{"formula": "(110) FeIrCo4 surface", "sg": "Pmmm, no. 47", "case": "8.2 Å thick layer", "xc": "DFT-PBEsol", "remark": "not the ground state", "WF [eV]": 5.26}
{"formula": "(010) TeSe surface", "sg": "P2_12_12_1, no. 19", "case": "9.9 Å thick layer", "xc": "DFT-r2SCAN", "remark": "doubtful", "WF [eV]": 4.96}
{"formula": "(10-11) Ir3Zn2 surface", "sg": "R-3m, no. 166", "case": "9.4 Å thick layer", "xc": "optB88-vdW", "WF [eV]": 5.16}
{"formula": "SrPdNiZn", "sg": "R3m", "case": "(11-20) surface, 8.5 Å film", "xc": "N12", "WF [eV]": 3.10}
{"formula": "MgAg2Zn", "sg": "Fm-3m", "case": "(110) surface, 4.5 Å film", "xc": "r²SCAN+SOC", "WF [eV]": 3.99}
{"formula": "Y6RuRh5", "sg": "Cmmm", "case": "(010) surface, 7.2 Å film", "xc": "DFT-HSE06", "WF [eV]": 3.72}
{"formula": "In2Al", "sg": "Fddd", "case": "(010) surface, 9.7 Å film", "xc": "DFT-PBEsol", "WF [eV]": 4.04}
{"formula": "YBiSe", "sg": "P4/nmm", "case": "(100) surface, 10.6 Å film", "xc": "rev-vdW-DF2", "WF [eV]": 4.75}
{"formula": "(110) Mg2AuAg surface", "sg": "Fm-3m, no. 225", "case": "13.9 Å thick layer", "xc": "vdW-DF-cx", "WF [eV]": 4.18}
{"formula": "Y2Sb", "sg": "I4/mmm", "case": "(100) surface, 4.4 Å film", "xc": "HISS+SOC", "WF [eV]": 3.37}
{"formula": "(10-10) Fe6SiGe2 surface", "sg": "P-62m, no. 189", "case": "11.2 Å thick layer", "xc": "DFT-HSE06", "WF [eV]": 4.51}
{"formula": "Mg3Zn2In", "case": "slab cut parallel to the (110) plane, thickness ≈ 9 Å, indices referred to the ordered cell, Li substituted for the outermost Mg", "xc": "SG4", "WF [eV]": 3.59}
{"formula": "(010) Mg5Rh6Bi surface", "sg": "Cmmm, no. 65", "case": "6.6 Å thick layer", "xc": "DFT-PBEsol", "WF [eV]": 4.39}
{"formula": "(010) Ti3Mo2Pt surface", "sg": "Cmmm, no. 65", "case": "6.6 Å thick layer", "xc": "DFT-PBEsol", "WF [eV]": 4.42}
{"formula": "(11-20) molybdenum dinitride surface", "sg": "P-6m2, no. 187", "case": "14.4 Å thick layer", "xc": "DFT-r2SCAN", "WF [eV]": 3.19}
{"formula": "(11-20) NiAgCu2Al6 surface", "sg": "P3m1, no. 156", "case": "4.1 Å thick layer", "xc": "DFT-r2SCAN", "WF [eV]": 4.56}
{"formula": "(10-11) HfFe6Sn6 surface", "sg": "P6/mmm, no. 191", "case": "8.1 Å thick layer", "xc": "DFT-r2SCAN", "remark": "not the ground state", "WF [eV]": 4.41}
{"formula": "NbCoTe2", "sg": "Cmce, no. 64", "case": "nanosheet, thickness of 2 layers", "xc": "DFT (LDA)", "WF [eV]": 4.68}
{"formula": "(110) CaSc4Ni5 surface", "sg": "P4/mmm, no. 123", "case": "9.0 Å thick layer", "xc": "DFT-HSE06", "WF [eV]": 3.29}
{"formula": "(110) LuZn2 surface", "sg": "Imma, no. 74", "case": "3.7 Å thick layer", "xc": "DFT-r2SCAN", "WF [eV]": 3.56}
{"formula": "(110) HfTiMoNi surface", "sg": "P4mm, no. 99", "case": "6.7 Å thick layer", "xc": "HISS+SOC", "WF [eV]": 4.16}
{"formula": "(100) Co2NiCu surface", "sg": "I-4m2, no. 119", "case": "3.5 Å thick layer", "xc": "DFT-HSE06", "remark": "doubtful: the run may have ended in a false, metastable or unconverged electronic or spin state", "WF [eV]": 4.26}
{"formula": "(11-20) Co2BiO6 surface", "sg": "P-31m, no. 162", "case": "4.9 Å thick layer", "xc": "DFT-r2SCAN", "WF [eV]": 6.43}
{"formula": "IrB3", "sg": "P-6m2", "case": "(11-20) surface, 4.4 Å film", "xc": "DFT-HSE06", "WF [eV]": 5.36}